Simulation summary

[rev-vdW-DF2] cyclo[CH(O)CHCHCHCH](ads) + O(ads) → cyclo[CCH(O)CHCHCH](ads) + OH(ads) on Rh(211): C-H bond length in the transition state (breaking bond) = 1.45 Å, H-O bond length in the transition state (forming bond) = 1.25 Å, imaginary frequency of the transition state (magnitude, rigid slab) = 1622 1/cm, total net Bader charge of the adsorbed species in the TS geometry = -1.26 e, ΔE_ZPE‡ for the forward reaction = -0.20 eV
[rev-vdW-DF2] the reaction CHC(O)CHO* + O* → CHC(O)CO* + OH* on Cu(111): C-H bond length in the transition state (breaking bond) = 1.42 Å, H-O bond length in the transition state (forming bond) = 1.21 Å, imaginary frequency of the transition state (magnitude, rigid slab) = 1222 1/cm, total net Bader charge of the adsorbed species in the TS geometry = -1.47 e, ΔE_ZPE‡ for the forward reaction = -0.18 eV
[rev-vdW-DF2] H atom transfer from adsorbed CH₃CH to the Al-terminated Al₃Ta(110) surface, leaving CH₃C*: C-H bond length in the transition state (breaking bond) = 1.75 Å, imaginary frequency of the transition state (magnitude, rigid slab) = 700 1/cm, total net Bader charge of the adsorbed species in the TS geometry = -2.05 e, ΔE_ZPE‡ for the forward reaction = -0.15 eV
[rev-vdW-DF2] reaction cyclo[CH2CH2CH2CHCH2CH2CHCH]* → cod* + H* on Al/Ir-terminated IrAl(110), cod: 1,5-cyclooctadiene (remark: the barrier may be too low, as DFT didn't follow the whole path): C-H bond length in the transition state (breaking bond) = 1.53 Å, imaginary frequency of the transition state (magnitude, rigid slab) = 495 1/cm, total net Bader charge of the adsorbed species in the TS geometry = -0.36 e, ΔE_ZPE‡ for the forward reaction = -0.13 eV